DFT results

DFT (PBEsol) predicts that PtFe [No. 44] has a density of 15.51 g/cm³, an average nearest-neighbor distance of 2.623 Å, a cell parameter a of 3.773 Å, a unit-cell parameter b of 3.778 Å, a length of lattice vector c of 15.07 Å and a mean bond length between the Fe site and its 12 nearest neighbours of 2.657 Å. Experiment gives PtFe (P4/mmm) a density of 15.5 g/cm³ (equiatomic permanent-magnet alloy).